Simulation summary

crystal; symmetry; system; theory; remark; result
NiO2; -; F substituting for O in a sheet, 1 in 24; AM05; doubtful: it includes the strain energy of another functional's geometry; substitution energy E_sub -0.64 eV
Li2TaNbO6; Pmm2; P substituting for O (next to 1 Nb), 1 in 18; PBEsol; doubtful; "cell spin magnetic moment 0.500 μB; maximum site-projected spin moment 0.202 μB"
MoNi5; F-43m; W dopant on a Mo site (WMo), 1/4 substitution; WC; doubtful: it includes the strain energy of another functional's geometry; substitution energy E_sub -0.14 eV
Te4O6ClF3; P1; -; HSE06+D3; -; calculated bandgap energy 4.55 eV
Yb2PdPt5; I4/mmm; -; PBEsol; -; cell volume per atom 16.5 Å3/atom
RhNiZn2; Fm-3m; neutral Zn vacancy, 32-atom cell; OFR2; -; DOS near EF (about ±0.4 eV) 0.583 states/eV per atom
Pt2GeSn(100) surface; Pmmn; 6.0 Å thick film; HSE06; -; calculated bandgap energy 0.00 eV
TiIr2RhAl4(11-20) surface; R-3m; 6.4 Å thick film; HISS; not the ground state; "DOS near EF (about ±0.2 eV) 0.251 states/eV per atom; spin polarization near the Fermi level 16.48 %; maximum site-projected spin moment 1.150 μB"
La5SnGe2; Fmmm; neutral La vacancy (14-fold site), 32-atom cell; r2SCAN+SOC; -; DOS near EF (about ±0.4 eV) 0.939 states/eV per atom
K2CdGeSe4(100) surface; I-4; 3.8 Å thick film; HISS; -; calculated direct gap Eg,dir 2.875 eV
Li4Rh2AlGa; P-4m2; -; optB88-vdW; doubtful; "extinction coefficient κ (λ = 589 nm) 3.687; refractive index at 193 nm 1.186"
AgF3; Pnma; -; WC; doubtful: it includes the strain energy of another functional's geometry; heat of formation -1.01 eV atom⁻¹